Computed values

monoclinic Al3GaZn2 (C2/m, no. 12) by r²SCAN -> formation energy 0.1 eV per atom